Simulation summary

r2SCAN+rVV10 run on double perovskite BiNaCs2I6 finished: energy of formation = -1.22 eV/atom